According to RPBE ΔSCF on r2SCAN+rVV10 geometries, a surface Ti atom (bonded to 7 Si, and to O of the adsorbate; 0.1 Å above the adsorbate-free surface's top heavy atom) beside intact adsorbed AlMe2(OiPr) on clean C54-TiSi2(001) (adsorbed at an areal density of 0.64/nm²) (remark: its lab check passed, but had no case like this; the thin slab distorts; the surface is metastable, as it has a lower form; a bond of the surface opens) has a Ti 2p3/2 core-level shift with respect to the substrate line of 0.75 eV.
According to RPBE//rev-vdW-DF2, the reaction star-C4* → CCC* + C* on Si-terminated PtSi(011) (axes b < a < c) (star-C4: three bare carbon atoms around a fourth) (remark: not checked against measurements; the surface itself rearranges) has a reaction energy relative to isolated adsorbed species, without coadsorbate interactions of -0.81 eV.
According to B2GP-PLYP-D3(BJ)//ωB97X-D3(BJ), the gas-phase dissociation ReOF2 → ReOF + F (remark: not checked against measurements) has a BDE(0 K) of 5.49 eV.
At the HSE06 on r2SCAN geometries level, Ta-substituted InGaZnO4 (R3m, 25% of the In sublattice, 3.1×10²¹ cm⁻³) (crystal with separate Ga and Zn layers, neutral dopants in a periodic supercell, undoped r2SCAN lattice parameters, without SOC) (remark: not checked against measurements; one dopant per cell can't show mixed charge states) shows a free electrons per dopant of 1.
At the harmonic transition-state theory on r2SCAN+rVV10//rev-vdW-DF2 level, *CHCHC → *CCHC + *H over Ir(211) (remark: the same calculation in rev-vdW-DF2 missed its lab check on barriers) shows a 200 °C forward rate constant, log10(k/s⁻¹) of 1.5, a 300 °C forward rate constant, log10(k/s⁻¹) of 3.5, a 400 °C forward rate constant, log10(k/s⁻¹) of 5.0 and a log10 of the reverse rate coefficient in s⁻¹ per surface site at 300 °C, for unit coverages of the reacting species of 4.5.
At the r2SCAN+rVV10 level, ferroelectric t-BaTiO3(001) (P4mm) between (001)-oriented chromium plates with no voltage across them (17 cation planes thick, ending in BaO, bcc Cr strained to fit the film, abrupt single-domain model, polarity named as it started) (remark: not checked against measurements; the film lost most of its polarization as it relaxed; carriers spilled into the film in r2SCAN+rVV10, so barriers and fields reflect a pinned band edge, not the interface; rough, as the potential in the film isn't linear) shows an electric displacement D at the film center of 5.7 μC cm⁻².
At the PBEsol on r2SCAN geometries level, the antiphase boundary on (110) in CdTe (F-43m) (after sliding sideways from the ideal structure, under 3% compressive strain along the plane's normal, counting the work against that constant stress) (remark: not checked against measurements) shows a fault energy per unit area of 909 mJ/m².
At the HSE level, Fe incorporated on the Hf sublattice in ordered Hf0.5Zr0.5O2 (#7) (polar orthorhombic phase, Hf and Zr in alternate (001) planes, charge -1, spin 5/2, about C1 symmetry, nucleus: O with 1 Fe at 2.10 Å, 2 Zr at 2.13 to 2.29 Å and 1 Hf at 2.23 Å, 2.1 Å from the atom with the most spin) shows a principal component of A(¹⁷O) with the smallest absolute value of -6.55 MHz, an intermediate-magnitude principal value of the ¹⁷O hyperfine tensor of -6.96 MHz, a ¹⁷O HFC principal value A_ii (greatest in magnitude) of -13.9 MHz and a core-polarisation term of the isotropic ¹⁷O HFCC of 2.08 MHz.